According to DFT (PBEsol), MoSiC2 (space group P3m1, trigonal) (+3% [0001] uniaxial strain) has an average DOS within approximately ±0.2 eV of the Fermi level of 0.297 states/eV per atom, a mean magnitude of the group velocity on the Fermi surface of 3.856 10⁵ m/s, a total energy per atom referenced to zero strain of 12.48 meV atom⁻¹ and a σ_uniaxial (tensile > 0) of 11.43 GPa.
According to DFT (PBEsol), CaCuSnO4 (space group I4mm) (at 1.5 GPa) has an average volume per atom of 11.5 Å³ per atom.
According to DFT (r2SCAN), Al2PN (space group P-4m2, tetragonal) has a heat of formation of -0.87 eV atom⁻¹.
According to PET-MAD-S 1.6 (machine-learned potential), Au4NF (space group I-4m2, tetragonal) has an average volume per atom of 17.0 Å³ per atom.